Within PET-OMat-S (machine-learned potential), Ni2Si2Zr in P4/nmm is found to have a lowest optical phonon at the zone centre (negative if imaginary) of 110.4 cm⁻¹. I6Li2Se in R-3 was studied in rVV10, where its lowest optical phonon at the zone centre (negative if imaginary) equals 50.48 cm⁻¹. Within PBEsol, Mg2PdAu8 in C2/m is found to have a lowest optical phonon at the zone centre (negative if imaginary) of 58.15 cm⁻¹. Within MACE-MPA-0 (machine-learned potential), FeSn4 in P4/mcc is found to have a lowest optical phonon at the zone centre (negative if imaginary) of 15.29 cm⁻¹. Sc2Ni6Si in P-3m1 was studied in PET-OMat-S (machine-learned potential), where its lowest optical phonon at the zone centre (negative if imaginary) equals 120.8 cm⁻¹. Ti3MoPt in Cmcm was studied in EAM (force field), where its lowest optical phonon at the zone centre (negative if imaginary) equals 75.19 cm⁻¹. Within PBEsol, C2GaGeSc4 in P-6m2 is found to have a lowest optical phonon at the zone centre (negative if imaginary) of 73.10 cm⁻¹. Au3CuIn in P21/c was studied in PBEsol, where its lowest optical phonon at the zone centre (negative if imaginary) equals 25.21 cm⁻¹. BeCd2SeTe2 in Imm2 was studied in PET-OMat-S (machine-learned potential), where its lowest optical phonon at the zone centre (negative if imaginary) equals 36.27 cm⁻¹. Mg3Gd2Ni2 in Cmmm was studied in PET-OMat-S (machine-learned potential), where its lowest optical phonon at the zone centre (negative if imaginary) equals 59.33 cm⁻¹. MgNi4P2 in R-3m was studied in PET-OMat-S (machine-learned potential), where its lowest optical phonon at the zone centre (negative if imaginary) equals 92.31 cm⁻¹. CoIn8 in P-62m was studied in PET-OMat-S (machine-learned potential), where its lowest optical phonon at the zone centre (negative if imaginary) equals 41.39 cm⁻¹. Within PET-OMat-S+D3(BJ) (machine-learned potential), AuCs2CuI6 in I4/mmm is found to have a lowest optical phonon at the zone centre (negative if imaginary) of 17.01 cm⁻¹. CoHfMoTi in F-43m was studied in MACE-MPA-0 (machine-learned potential), where its lowest optical phonon at the zone centre (negative if imaginary) equals 128.8 cm⁻¹. Within PBEsol, CdPb3SeTe3 in Amm2 is found to have a lowest optical phonon at the zone centre (negative if imaginary) of 27.87 cm⁻¹. C4NbZr4 in I4/m was studied in PET-OMat-S (machine-learned potential), where its lowest optical phonon at the zone centre (negative if imaginary) equals 194.9 cm⁻¹. Within PBEsol, RhSn4 in P4/nbm is found to have a lowest optical phonon at the zone centre (negative if imaginary) of 51.56 cm⁻¹. Within r2SCAN, AuFeSb4 in P21/c is found to have a lowest optical phonon at the zone centre (negative if imaginary) of 55.42 cm⁻¹. Within PET-OMat-S (machine-learned potential), Fe2Ni3Pt4 in C2/m is found to have a lowest optical phonon at the zone centre (negative if imaginary) of 87.88 cm⁻¹. AgCa3Ga3Sn2 in P-62m was studied in MACE-MPA-0 (machine-learned potential), where its lowest optical phonon at the zone centre (negative if imaginary) equals 45.98 cm⁻¹. Within PBEsol, Ca3Pd4Bi2 in C2/m is found to have a lowest optical phonon at the zone centre (negative if imaginary) of 36.51 cm⁻¹. Within PET-MAD-S 1.6+D3(BJ) (machine-learned potential), RhS3Sb in P21/m is found to have a lowest optical phonon at the zone centre (negative if imaginary) of 64.32 cm⁻¹. Cl2H3Rb5 in C2/m was studied in PET-OMAD-S+D3(BJ) (machine-learned potential), where its lowest optical phonon at the zone centre (negative if imaginary) equals 36.70 cm⁻¹. Within MACE-MPA-0 (machine-learned potential), MnGa3 in P42/mnm is found to have a lowest optical phonon at the zone centre (negative if imaginary) of 48.53 cm⁻¹. PdPtGe in I-4m2 was studied in PBEsol, where its lowest optical phonon at the zone centre (negative if imaginary) equals 125.3 cm⁻¹. Within PBEsol, As3GaIn4Sb2 in Cm is found to have a lowest optical phonon at the zone centre (negative if imaginary) of 35.34 cm⁻¹. Within MACE-MPA-0 (machine-learned potential), Zr5TaZn4 in P4/mmm is found to have a lowest optical phonon at the zone centre (negative if imaginary) of 55.33 cm⁻¹. Ni6W7 in R-3m was studied in MEAM (force field), where its lowest optical phonon at the zone centre (negative if imaginary) equals 163.5 cm⁻¹. Within PBEsol, Fe4Ni5 in I4/mmm is found to have a lowest optical phonon at the zone centre (negative if imaginary) of 156.8 cm⁻¹. Cu5Sb in C2/m was studied in PBEsol, where its lowest optical phonon at the zone centre (negative if imaginary) equals 97.60 cm⁻¹. Within PET-OMat-S (machine-learned potential), tetratantalum hafnium pentacarbide (HfTa4C5) in I4/mmm is found to have a lowest optical phonon at the zone centre (negative if imaginary) of 90.47 cm⁻¹. Ca2LuO6Sb in R-3 was studied in PBEsol, where its lowest optical phonon at the zone centre (negative if imaginary) equals 115.5 cm⁻¹.